DFT results

## orthorhombic ZrGeH (Cmcm)
r²SCAN results
mass per unit volume: 6.76 g/cm^3
E_coh: 4.44 eV/atom
electronic density of states at the Fermi level N(EF): 0.393 per eV per atom

## monoclinic CdKGeF7 (C2)
HSE06 results
computed band gap: 6.39 eV

## tetragonal AuPH2 (I-42d)
r²SCAN+rVV10 results
volume: 19.4 Å3/atom

## monoclinic Bi3Li3Se2S4 (C2/m)
r²SCAN+rVV10 results
volume: 22.2 Å3/atom

## monoclinic Hg2LuNaO4 (C2/c)
r²SCAN results
volume: 15.8 Å3/atom

## CaRuGe (P4/nmm)
phonons alone in r²SCAN, at 300 K results
electron mean free path λ (300 K): 8.2 nm

## NiSe6I2 (P-1)
r²SCAN+rVV10 results
volume: 27.7 Å3/atom

## Th2BeAl2Si (Imm2)
r²SCAN results
volume: 21.2 Å3/atom

## trigonal Cu3Sc2LiP4 (P3m1)
r²SCAN+rVV10 results
solar absorptivity of a planar surface: 53 %
−ε1/ε2 at 1550 nm: 1.89
reflectance (1550 nm): 86 %
reflectance difference between polarizations at 1550 nm: 9 points

## tetragonal MgRb2H2F2 (I4/mmm)
r²SCAN results
r2SCAN high-frequency relative permittivity: 2.48

## monoclinic GaSbO4 (P2/c)
a calculation of effective masses (r²SCAN on HSE06's structure, without spin-orbit coupling) results
lowest hole effective mass in any crystal direction: 1.76 m_0
hole effective mass in the heaviest direction: 12.14 m_0
splitting between the top two valence bands at the VBM: 0.40 eV
minimum energy separation to the next conduction band for states near the CBM: 3.73 eV
smallest separation ΔE_min to the next band for near-edge hole states: 0.10 eV

## orthorhombic MnK2Te2 (Ibam)
HSE06 results
computed band gap: 3.30 eV

## orthorhombic TcMg2NaN4 (Pmn21)
r²SCAN with independent particles and HSE06's gap, where absorption reaches 1 per μm results
optical absorption edge taken at α = 1 μm⁻¹: 3.09 eV

## SrMg2Se3 (Cmc21)
r²SCAN results
net magnetization: 0.00 Bohr magnetons per atom

## orthorhombic NiK2P2 (Cmcm)
r²SCAN with independent particles and r²SCAN's gap, at long wavelengths results
static birefringence Δn (IPA): 0.652
static refractive index in the independent-particle approximation: 2.97

## orthorhombic Ir2PrB2 (Fddd)
r²SCAN results
volume: 15.1 Å3/atom

## orthorhombic SiNBr (Pca21)
HSE06 results
computed band gap: 5.76 eV

## rhombohedral InAuS2 (R-3m)
r²SCAN+rVV10 results
computed band gap: 1.31 eV

## trigonal AgLi4B4 (P-3m1)
r²SCAN results
mass per unit volume: 2.80 g/cm^3
energy above the lowest-energy combination of other phases: 50 meV per atom
E_coh: 3.95 eV/atom
electronic density of states at the Fermi level N(EF): 0.19 per eV per atom

## CaAl4O7 (C2/c)
DD-r²SCANH results
computed band gap: 8.07 eV

## hexagonal AlTi4GeC2 (P-6m2)
r²SCAN results
net magnetization: 0.00 Bohr magnetons per atom

## LiYC (P-6m2)
HSE06 results
formation enthalpy: 0.15 eV/atom

## cubic Ba4Ge (Im-3m)
a learned potential, on a structure that the potential relaxed and DFT didn't results
equilibrium volume V0 from ML force field relaxation only (no DFT relaxation): 49.21 Å3/atom
ΔEf with both energy and relaxation from an ML potential instead of DFT: -0.149 eV/atom
MLIP energy above competing phases (MLIP-relaxed structure, no DFT relaxation): 202 meV per atom

## BaGaSbO (Pmc21)
r²SCAN results
net magnetization: 0.00 Bohr magnetons per atom